Computed values

PBEsol on HSE06 geometries run on wurtzite aluminum nitride (space group P63mc), technetium substitutional on aluminum (Tc_Al), charge +1, spin 1/2, about Cs symmetry, nucleus: Al with 4 N at 1.87 to 1.91 Å, 3.16 Å from the atom with the most spin, mean of 2 alike finished: ²⁷Al CQ = 3.93 MHz, integrated spin magnetization in the atom's Voronoi volume = 0.007 electrons